DFT results

[r2SCAN+U] CdCoTeO₆ (P3̄1c): EFG Vzz (Te) = 5.25 ×10²¹ V/m², Te quadrupolar asymmetry parameter ηQ = 0.00, EFG Vzz (O) = -12.4 ×10²¹ V/m², O quadrupolar asymmetry parameter ηQ = 0.44, magnitude of the O quadrupole coupling constant = 7.70 MHz, highest NQR transition frequency for O = 2.23 MHz
[r2SCAN+U] Cs₃NaPu₂Cl₉ (P3̄m1): g(EF) = 0.38 per eV per atom
[r2SCAN+rVV10] KCdAsBr₆ (P312): electron effective mass in the ab plane = 1.6 m_e, electron effective mass me* along the c direction = 0.92 m_e
[r2SCAN+U+rVV10] Mn(CO3)2 (R-3): electron effective mass in the ab plane = 8.2 m_e